Calculations on F at the Σ5 (210)[001] symmetric tilt grain boundary in fcc Cu (most stable interstitial site, one solute atom per 0.86 nm²) with r²SCAN (remark: this method missed its lab check) yield a segregation energy ΔE_seg from a bulk Cu substitutional site (negative if bound) of -0.93 eV. Calculations on In at the Cu/TiN coincidence phase boundary with (111) planes facing each other and Ti-terminated TiN (energetically preferred interstitial site, solute coverage of one atom per 0.66 nm², surface unit cells matched 4:3, relative rotation 30°, -2.4% and -2.4% strain on TiN) with r²SCAN (remark: not checked against measurements; an idealized interface, with no sites tried inside the TiN) yield a segregation energy ΔE_seg from a bulk Cu substitutional site (negative if bound) of 1.15 eV.